DFT results

WAs₂O₇ (No. 1), V_O (q = 0) defect, O-rich chemical potentials by r²SCAN → E_form 0.68 eV
SrAgSeF (No. 129) by r²SCAN → ε∞ (r2SCAN) 5.12
CoMn₃MoN₅ (No. 186), V_N (q = 0) defect by r²SCAN → vacancy-induced Δμ_tot 0.34 Bohr magnetons
(111)-oriented Rh₈CdZn₇Sb₈ surface (No. 225) by r²SCAN (remark: on the Zn side of (111), with the saddle 0.33 eV below the gas) → Ea(H₂(g) dissociative adsorption, r2SCAN) 0 eV
(011̄8)-oriented HgCdSeS surface (No. 160) by r2SCAN+rVV10 → surface energy σ 0.41 J/m²
(101)-oriented NaSiSe₂ surface (No. 2) by r2SCAN+rVV10 → surface energy σ 0.34 J/m²
lithium aluminium oxide (No. 122), V_Li defect by the study of a defect (r2SCAN, against HSE06's band edges, with one trapped carrier's self-interaction removed) → defect formation energy at mid-gap under the most favorable growth conditions 1.28 eV
CZSiS (No. 11) by r2SCAN+rVV10 → magnetic moment per atom 0.00 μB/atom